First-principles data

## MnFeCo3Ni3 (R-3m), neutral Fe-on-Mn antisite, 32-atom cell
DFT (PBEsol) results
remark: doubtful
net spin moment of the cell: 48.62 μB